[DFT (PBEsol)] SrGa2O4 (space group Fd-3m): bulk modulus B0 = 146 GPa